Calculated properties

Crystal & Space group & Case & measured & Method & Remark & Result \\
\hline
BiSb$_{5}$Se$_{6}$Te$_{3}$ & Cm, no. 8 & ultrathin sheet, number of layers: 1 & - & rMS-RPBEl & doubtful: it includes the strain energy of another functional's geometry & formation energy -0.17 eV per atom \\
PuRh$_{3}$ & Pm-3m, no. 221 & - & formation enthalpy -198 kJ/mol (298 K, Knudsen effusion mass spectrometry) & DFT-PBEsol & - & formation energy -0.21 eV per atom \\
Na$_{3}$Sr$_{3}$Sb$_{2}$Bi & - & (10-10) slab, around 14 Å in thickness, indices relative to the ordered structure's axes, outermost Sr exchanged for Eu & - & DFT-PBEsol & - & ionization potential 2.68 eV \\
Hf$_{3}$ZrBi$_{2}$P$_{2}$ & P3m1, no. 156 & - & - & DFT-PBEsol & - & density of states within about 0.4 eV of the Fermi level 0.328 states/eV per atom; shear modulus (Hill average) 68.02 GPa; Young's modulus (Hill average) 171.8 GPa; elastic constant C11 179.8 GPa; elastic constant C12 79.00 GPa; elastic constant C13 94.36 GPa \\
W & Pm-3n & Ga substituting for W (14-fold site), 1 in 32 & - & DFT (r2SCAN) & - & density of states within about 0.4 eV of the Fermi level 0.415 states/eV per atom \\
FeCoNi$_{6}$ & Fm-3m, no. 225 & - & - & r2SCAN+rVV10 & - & net magnetic moment 1.18 μB per atom \\
Sr$_{2}$CuOsO$_{6}$ & I4/m, no. 87 & (100) face, 5.3 Å thick & - & HISS & doubtful: this k-mesh is coarse for a metal & electron affinity 3.88 eV \\
Zr$_{2}$RhAu$_{6}$ & C2/m, no. 12 & - & - & HSE12s & - & calculated band gap 0.00 eV \\
HgAlSCl & P3m1, no. 156 & (11-20) face, 5.4 Å thick & - & HISS+SOC & - & calculated smallest direct gap 3.674 eV \\
Li6AsSb & P-6m2 & (11-20) surface, 11.2 Å film & - & hybrid DFT (HSE06) & - & ionization potential 4.51 eV \\
Na$_{2}$AgPbCl$_{6}$ & R3, no. 146 & fluorine substituting for chlorine ($\mathrm{F_{Cl}}$) (site 2 of 2), on 1 of 24 sublattice sites & - & PET-MAD-S 1.6 (machine-learned potential) & - & substitution energy -1.61 eV \\
MgAg$_{2}$SiS$_{4}$ & Fmm2, no. 42 & - & - & DFT-PBEsol & doubtful & hole mass (harmonic mean over directions) 1.050 m_e \\
YbRu$_{2}$Ge$_{2}$ & I4/mmm, no. 139 & (100) face, 10.5 Å thick & - & hybrid DFT (HSE06) & - & calculated band gap 0.00 eV \\
LaC$_{8}$ & P6/mmm, no. 191 & (10-11) face, 6.3 Å thick & - & r2SCAN+D3(BJ) & - & work function 1.81 eV \\
VB2F8 & C2/m & neutral Li interstitial, 33-atom cell, from the pure elements & - & vdW-DF-C09 & doubtful: it includes the strain energy of another functional's geometry & formation energy -0.76 eV \\
UCuAs$_{2}$ & P4/nmm, no. 129 & (100) face, 7.8 Å thick & - & DFT (r2SCAN) & - & net magnetic moment 0.51 μB per atom \\